Computed values

Calculations on a single Rh adatom at a type-A step edge (square microfacet) of Zn(0001) with DFT-PBEsol (remark: the same calculation in r2SCAN+rVV10 missed its lab check on barriers; a lower site may have been missed; the adatom is metastable, as it's lower once it enters or rearranges the surface; the adatom is partly embedded, or the surface buckles under it) yield an energy barrier for hops parallel to the step, at its lower edge of 0.020 eV. Calculations on an N atom (bonded to 2 C and Zr, and to Si of the surface) of intact adsorbed ZrCp(NMe2)3 on F-terminated Si(100)-(2×1) (one F per dimer atom) (surface coverage 0.85 nm⁻²) with HSE06 ΔSCF on r²SCAN+rVV10 geometries (remark: not checked against measurements; at best metastable, as a reacted form is lower) yield a ΔBE N 1s vs. isolated ZrCp(NMe2)3 molecule (N bonded to 2 C and Zr, 3-atom average) of 2.20 eV. With optB86b-vdW on r²SCAN geometries, we obtain for Si diffusion by exchange with a vacancy in molybdenum monocarbide (MoC) [P-6m2, no. 187] (substituting for C, as a complex with a vacant C site) (remark: not checked against measurements) a solute–vacancy binding energy (positive = attractive) of 0.18 eV. With DFT-r2SCAN, we obtain for Pd at an interstitial site in tantalum aluminum carbide Ta2AlC [P6_3/mmc, no. 194] (remark: not checked against measurements) an E_sol(Pd) vs. bulk Pd of 0.31 eV. With HSE06 on r²SCAN geometries, we obtain for an H atom (of a hydroxyl; nearest O at 0.984 and 1.89 Å; its O has In at 2.14 Å (which has 5 O), Zn at 2.21 Å (4 O), In at 2.27 Å (6 O)) at interstitial H (charge -1; as a hydroxyl; nearest metals In at 2.4 Å, Ga at 2.5 Å, In at 2.5 Å, In at 2.6 Å and Zn at 2.7 Å) in amorphous phase of In-Ga-Zn-O with 4:1:1 cation stoichiometry (remark: such values missed their lab check, which had only other elements; a learned potential made the glass; it may ionize in a larger cell; metals trap two of the electrons, and in HSE06 such forms are almost never as stable as charge +1; includes a lasting rearrangement of the glass) a nuclear quadrupole coupling constant C_Q of ²H of 0.234 MHz and an EFG tensor asymmetry of 0.06. Calculations on the band of the Mo-F stretch of F bonded to Mo and W (one mode per cell) at the reacting site before the step WF4* → WF3* + F* (earlier: WF6 dissociates at its bond to F, then the fragment gives F to the face) on bare Mo(110) (1.1 nm² cell) with r²SCAN+rVV10 yield a mean length of the bonds involved in the stretch of 2.156 angstrom and a Cartesian force constant of the bonded pair projected onto the bond axis of 5.5 eV/Å². With DFT-HSE06, we obtain for O-deficient site (V_O) with added N close to the a-SiO2/a-InGaZnO4 interface (a-InGaZnO4 side of interface 1, d = 0.8 Å) (remark: one site in one model) a shortest bond length of the N atom, to O, charge state +4 of 1.261 angstrom. Calculations on a free-standing (100) film of 6 cation layers cut from body-centred tetragonal (P42/mnm) ZnO (indexed on a 5.5 × 5.5 × 3.3 Å cell, 2×1 cell, with 2 HF taken up on each face per 36 Å² cell) with one-shot HSE06 on r²SCAN+rVV10 orbitals and geometries (remark: not checked against measurements; sensitive to the arrangement of H; the k-mesh can miss a band edge) yield a mean IE of the two faces of 8.26 eV, an electron affinity averaged over both surfaces of 5.35 eV and a calculated band-gap energy (counting any surface states) of 2.9 eV. Calculations on a Ga atom (bonded to 4 O; 3.32 Å from the defect) at an O vacancy holding one H (charge +1; as H on metal; the missing O was bonded to 3 Ga; nearest metals Ga at 1.8 Å, Ga at 2.1 Å, Ga at 2.4 Å, Ga at 3.2 Å and Ga at 3.5 Å) in amorphous Ga2O3 with DFT-r2SCAN (remark: such values missed their lab check; a learned potential made the glass) yield a nuclear quadrupole coupling constant C_Q of ⁷¹Ga of -7.7 MHz and an EFG tensor asymmetry of 0.62. Calculations on the complex formed by an O-on-F substitution and a La-on-Ca substitution in α-calcium fluoride (charge state 0, C_3v symmetry) with DFT-r2SCAN yield an oxygen–lanthanum bond distance in the defect center of 2.180 angstrom and a total spin magnetic moment of 0 μB. Calculations on a shorted capacitor of polar (Pca21) Hf0.5Zr0.5O2 (001) between RuAl(110) electrodes (8 cation planes thick, ordered alloy, CsCl-type RuAl strained to fit the film, abrupt single-domain model, polarization counted from cubic fluorite, with 1/2 F added for each outermost cation at its top interface, polarized away from the top interface) with spin-polarized r²SCAN+rVV10 on geometries relaxed without spin (remark: not checked against measurements; includes any change in the interface's reconstruction) yield an energy change from the stoichiometric interface (relative to F2 at 0 K, uncorrected) of -3.85 eV per F added. With r²SCAN-D4//ωB97X-D3(BJ), we obtain for the gas-phase formation of SnHCl and SiCl(CH3)3 from SnCl2 and SiH(CH3)3 via ligand exchange (remark: not checked against measurements) a Δ_rH(298 K) of 38.2 kJ mol⁻¹. With DFT-r2SCAN, we obtain for Fe at an interstitial site in tungsten disilicide (WSi2) [I4/mmm, no. 139] a Fe Bader charge of -2.12 e, a magnetic moment on the Fe atom of 0.98 μB, a defect relaxation volume of 17.7 Å3, a minimum Fe-Si distance of 2.05 angstrom and a minimum Fe-W distance of 2.59 angstrom. With RPBE on r²SCAN geometries, we obtain for Mn diffusion by exchange with a vacancy in osmium (Os) [P6_3/mmc, no. 194] (substituting for Os, as a complex with a vacant Os site) a magnetic moment of Mn in the lowest-energy state of 2.20 μB. With r²SCAN+rVV10, we obtain for the reaction O-H* + O-Al(OH)2* → (O)2Al(OH)* + H2O (condensation; following O-H* + AlMe3 → O-AlMe2* + CH4 and then O-AlMe2* + H2O → O-AlMe(OH)* + CH4 and then O-AlMe(OH)* + H2O → O-Al(OH)2* + CH4; the grafted Al is bonded to one O and one OH of the surface) on amorphous SiO2 with 4.1 OH per nm² (1.45 nm² cell) (remark: one patch of a glass that a learned potential made) a zero-point vibrational energy correction to the activation barrier of -0.09 eV and a zero-point vibrational energy correction to the reaction energy with the products separated of -0.09 eV. With DD-r²SCAN, we obtain for the complex formed by a Si-on-Al substitution and a Li-on-Al substitution in wurtzite aluminum nitride (lowest-energy configuration for each charge state) (remark: not checked against measurements) a trace of the relaxation volume tensor for q = -1, E_F at the VBM of -0.5 Å3, a charge-state -1 relaxation volume, Fermi level pinned to the conduction band edge of -7.5 Å3, a ∂E^f/∂ε_biax, (001) plane, tensile ε > 0, q = -1, E_F = VBM of -118 meV/%, a dE_f/dε for uniaxial stress ∥ [100] (ε > 0 in tension, q = -1, E_F = E_VBM, min. over orientations) of -55 meV/% and a formation energy change per unit tensile strain under [100] uniaxial stress, highest value over orientations, q = -1, E_F at the valence band maximum of -34 meV/%. Calculations on interstitial C in TiB2 [P6/mmm] (most stable site, C taken from CH4 with release of H2) with r²SCAN+rVV10 on rescaled r²SCAN geometries (remark: not checked against measurements) yield a solution energy E_sol excluding zero-point energy of 7.49 eV and an energy of solution corrected for zero-point vibrations using r2SCAN frequencies of 6.98 eV. With RPBE//r²SCAN+rVV10, we obtain for the reaction F(g) → F(surface) on F-adsorbed Ag(100) (θ = 12.0 F/nm², initially adsorbate-free surface) (1.33 nm² slab cell) (remark: r2SCAN+rVV10 missed its lab check; a rebuilt layer, which a real surface needn't reach) a mean differential reaction energy over the range from zero to this coverage of -3.02 eV. With harmonic transition-state theory on RPBE//rev-vdW-DF2, we obtain for the elementary step SiH3Cl* → SiH3* + Cl* on CoSi2(111) (Si termination) with CO pre-adsorbed at 3.6 per nm² (slab cell with a surface area of 1.12 nm²) (remark: the reactant is unbound in this method, so this means little) a log10 of the forward rate constant in s⁻¹ at 200 °C of 0.0, a log10 of the forward rate constant in s⁻¹ at 300 °C of 2.0 and a log10 of the forward rate constant in s⁻¹ at 400 °C of 3.4. With r²SCAN on r²SCAN+rVV10 geometries, we obtain for a C atom (in C2H5O; bonded to 3 H and C) of reacted EtOH (split into C2H5O (on Al) and H (on O)) on Al2O3 (amorphous, bare surface) (surface coverage 0.90 nm⁻²) (remark: one small patch, and a learned potential made the glass; other products may be lower) an atoms-in-molecules (AIM) charge on C in the ground state of 0.02 e, a net Bader charge of the core-ionized carbon atom, core-hole charge included of -1.10 e and a Bader electrons gained by the adsorbate upon core-hole creation (overestimates the charge transfer) of 0.07. With r²SCAN+rVV10, we obtain for the reaction Ge-S + HBr → Ge-Br + H-S of one molecule with one Ge-S bond in amorphous-phase GeS2 (TS structure for a 2.22 Å scissile bond chosen as representative, where the attacked germanium has 4 S ligands and the leaving sulfur binds 2 Ge at 106° to the bond) (remark: a learned potential made the glass; the highest of 2 saddles) a net atomic charge on the attacked Ge (Bader) of 1.40 e, a partial charge (Bader) on the leaving S of -0.37 e, an atoms-in-molecules (AIM) net charge of the molecule's bromine of -0.63 e and a Bader effective charge of the H atom that undergoes transfer of 0.17 e. Calculations on the F dopant at the O site of amorphous In-Ga-O with cation ratio In:Ga = 2:1 (on a fourfold-coordinated O site with In neighbors at 2.12, 2.15, 2.24 and 2.26 Å in the defect-free host) with DFT-r2SCAN (remark: a learned potential made the glass; not checked against measurements; one site in one model; one of its charges may have a lower form; in a larger cell the conduction band may take its electrons; it settled at another place or with other bonds; includes a lasting rearrangement of the glass) yield a charge-state transition level (+/-) under the CBM of -1.54 eV. Calculations on the complex formed by a Ge-on-Y substitution and a F-on-O substitution in C-type yttrium oxide (lowest-energy configuration for each charge state) with DFT-HSE06 (remark: not checked against measurements) yield a trace of the relaxation volume tensor for q = -1, E_F at the VBM of 7.9 Å3 and a charge-state -1 relaxation volume, Fermi level pinned to the conduction band edge of 3.3 Å3. With HSE06 ΔSCF on r²SCAN geometries, we obtain for a Ga atom (neighbours O at 1.82, 1.86, 1.88 and 1.97 Å; nearest metal Ga at 2.75 Å; 2.55 Å from the defect) at an O vacancy (charge +2; the missing O was bonded to 1 In and 2 Ga; nearest metals Ga at 2.4 Å, Ga at 2.6 Å, In at 2.6 Å, In at 3.0 Å and Ga at 3.1 Å) in amorphous oxide of In and Ga in the atomic ratio 1:5 (remark: not checked against measurements; a learned potential made the glass; includes a lasting rearrangement of the glass; without the cell's charged background, about 0.2 eV higher per unit of positive charge) a core-electron binding energy shift ΔCEBE of Ga 2p from the Ga mean in the defect-free film of 0.63 eV.